Calculated properties

Calculations on interstitial O near the a-SiO2/a-InGaZnO4 interface in structure model 2 (host: amorphous InGaZnO4, depth from interface 2: 4.0 Å, coordination at charge +2: 2 In + 1 Zn, at charge -2: 2 In + 1 Zn) with hybrid DFT (HSE06) (remark: one site in one model; the glass itself may hold the carrier; the defect moves or rebonds away from this site; not converged with the cell's size; this method missed its lab check; includes rebonding) yield a mass-weighted displacement ΔQ between the charge states (0/-2) of 17.4 amu^½ Å.
With rev-vdW-DF2, we obtain for the band of the Si-O stretch of OH bonded to Hf and Si (one mode per cell) at the reacting site before the step O-HfBr3* + H2O → O-HfBr2(OH)* + HBr (earlier: HfBr4 binds at O-H and loses Br as HBr) on low-cristobalite SiO2(101) (single-silanol coverage: 4.9 nm⁻²) (slab model with a cell area of 1.6 nm²) (remark: such values missed their lab check in r2SCAN+rVV10; less sure, as it couples to atoms that were held) a harmonic wavenumber of 795 cm-1.
With DD-PBE0 on HSE06 geometries, we obtain for Au on Si's site in zinc-blende SiGe (space group F-43m) (an ordered alloy, charge 0, spin 1/2, about Cs symmetry, nucleus: Ge with 3 Si at 2.38 to 2.41 Å and 1 Au at 2.51 Å, with the most spin, mean of 2 alike) (remark: not the lowest state that a search found; the ground state is unsure; sensitive to the k-mesh; rough, as it's sensitive to the k-mesh; the isotropic part lacks core polarization) an isotropic ⁷³Ge hyperfine coupling a of -30.8 MHz and an axial ⁷³Ge hyperfine coupling b (A∥ = a + 2b) of -8.57 MHz.
Calculations on OH⁻-induced splitting of SiH2(GeH3)-GeH3 (SiGe model cluster) at its Si–Ge bond under aqueous conditions (microsolvated by 4 extra waters, 1 mol/L etchant, associative route) with ωB97M-V/SMD//B3LYP-D4 (remark: this method missed its lab check; no saddle was found, so a constrained structure stands in for it) yield a Gibbs energy of the second transition state relative to the separated reactants (Si-Ge breaks, 25 °C) of 29.8 kJ/mol.
Calculations on the aqueous cleavage of the Si-O bond of Si(OH)2-O in the ring Si(OH)2O(SiH2O)4 (a cluster model of SiO2) by HF with HCl (with 3 extra water molecules treated explicitly, 1 mol L⁻¹ preassembled etchant, via an associative pathway) with PBE0-D3(BJ)/SMD//B3LYP-D4 (remark: this method missed its lab check; the change with temperature is unreliable) yield a log10 of the Eyring rate per bond in s⁻¹ (80 °C, 1 mol/L of preassociated etchant) of 1.9.
With rev-vdW-DF2//r2SCAN+rVV10, we obtain for the reaction H* → H(g) (desorption of a radical) at a surface In atom on H-covered InN(0001) (H on three top atoms in four, 1.30 nm² cell) (remark: not checked against measurements) a desorption energy of 2.50 eV.
With harmonic transition-state theory on rev-vdW-DF2, we obtain for the reaction AlH3(N(CH3)3)* → AlH2(N(CH3)3)* + H* on Al-terminated θ-CuAl2(001) precovered with 1.1 iPr-amd per nm² (1.83 nm² cell, iPr-amd: N,N'-diisopropylacetamidinate) (remark: this method missed its lab check on clean surfaces' barriers; the saddle is mainly another motion than the bond's breaking; may be too fast, as any rise to the separated fragments isn't counted) a log10 of the forward rate constant in s⁻¹ (200 °C) of 7.7, a log10 of the forward rate constant in s⁻¹ (300 °C) of 8.7, a log10 of the forward rate constant in s⁻¹ (400 °C) of 9.5 and a log10 of the reaction probability per collision from the gas (300 °C, if the layer doesn't block it) of 0.0.
With HSE06//r2SCAN+rVV10, we obtain for the reaction O(g) → O(surface) on initially unpassivated 4H-SiC(11-20) with 7.5 nm⁻² adsorbed O (in-plane supercell area: 1.07 nm2) (remark: r2SCAN+rVV10 missed its lab check on metals; a rebuilt layer, which a real surface needn't reach) a mean reaction energy (from zero up to this coverage) of -6.98 eV.